Crystal & Symmetry & System & Method & Remark & Result \\
\hline
HfO2 & Pca21 & C on O's site, on the O site with 4 Hf neighbours at a mean 2.18 Å, net spin 0 μB at charge +4 and 1 μB at charge +3, in a metastable form at charge +3 & HISS + one-dimensional multiphonon theory with HSE06 coupling & it has rearranged away from the named sites; from an extrapolated curve; near or past the s-wave limit, so it only shows fast capture; such values missed their lab check badly, and real capture can be far faster & electron-capture cross section of the +4 charge state at room temperature, direct multiphonon process 1.1e-13 cm² \\
wurtzite GaN & P63mc & Mg on Ga's site next to a vacancy of N, net spin 0 μB at charge +2 and 1 μB at charge +1 & HSE06 + one-dimensional multiphonon theory & one charge is never the lowest (negative U); such values missed their lab check badly, and real capture can be far faster & direct multiphonon hole capture cross-section at room temperature, charge state +1 1.2e-17 cm²; direct multiphonon hole capture cross-section at 150 K, charge state +1 3.2e-18 cm²; direct multiphonon hole capture cross-section at 450 K, charge state +1 2e-17 cm²; hole capture coefficient C_p at room temperature by direct multiphonon capture, initial charge state +1 1.2e-10 cm³/s; local Arrhenius activation energy of the cross-section for capturing a hole at charge +1, near 300 K 0.04 eV \\
3C-carborundum & - & Si-on-C antisite defect, net magnetization 1 μB (q = +1), 0 μB (q = 0) & HSE06 + one-dimensional multiphonon theory & the carrier changes its orbital on the way; from an extrapolated curve; such values missed their lab check badly, and real capture can be far faster & direct multiphonon hole capture cross-section at room temperature, charge state 0 2.1e-14 cm²; direct multiphonon hole capture cross-section at 150 K, charge state 0 3e-14 cm²; direct multiphonon hole capture cross-section at 450 K, charge state 0 1.6e-14 cm²; hole capture coefficient C_p at room temperature by direct multiphonon capture, initial charge state 0 1.8e-07 cm³/s; local Arrhenius activation energy of the cross-section for capturing a hole at charge 0, near 300 K -0.02 eV \\
rutile TiO2 & P42/mnm & Tc on Ti's site, net spin 2 μB at charge -1 and 3 μB at charge -2 & DD-r2SCAN + one-dimensional multiphonon theory with HSE06 coupling & depends on the cell's size; from an extrapolated curve; such values missed their lab check badly, and real capture can be far faster & electron-capture cross section of the -1 charge state at room temperature, direct multiphonon process 1.5e-15 cm² \\
α-aluminium oxide & - & substitutional C on the Al site, net magnetization 1 μB (q = 0), 0 μB (q = -1) & r2SCAN + one-dimensional multiphonon theory with HSE06 coupling & it has rearranged away from the named sites; from an extrapolated curve; other routes probably dominate; such values missed their lab check badly, and real capture can be far faster & direct multiphonon hole capture cross-section at room temperature, charge state -1 4.8e-18 cm² \\
monoclinic gallia & - & substitutional Au on the Ga site, Ga site in a shell of 6 O, mean radius 2.00 Å, charge states +2 and +1 with net moments of 0 μB and 1 μB respectively & HISS + one-dimensional multiphonon theory with HSE06 coupling & from an extrapolated curve; other routes probably dominate; depends on where the coupling is taken; such values missed their lab check badly, and real capture can be far faster & electron-capture cross section of the +2 charge state at room temperature, direct multiphonon process 1.7e-22 cm² \\
beta-trisilicon tetranitride & - & substitutional B on the Si site complexed with substitutional O on the N site, N site in a shell of 3 Si, mean radius 1.74 Å, charge states -1 and -2 with net moments of 1 μB and 0 μB respectively, the -2 state being metastable & DD-r2SCAN + one-dimensional multiphonon theory with HSE06 coupling & one charge is never the lowest (negative U); the pair isn't bound at some charges; such values missed their lab check badly, and real capture can be far faster & electron-capture cross section of the -1 charge state at room temperature, direct multiphonon process 1.3e-17 cm² \\
cassiterite (stannic oxide) & - & substitutional Ni on the Sn site, net magnetization 3 μB (q = -1), 2 μB (q = -2) & r2SCAN + one-dimensional multiphonon theory with HSE06 coupling & the spin is unsure; from an extrapolated curve; other routes probably dominate; such values missed their lab check badly, and real capture can be far faster & direct multiphonon hole capture cross-section at room temperature, charge state -2 9.6e-17 cm² \\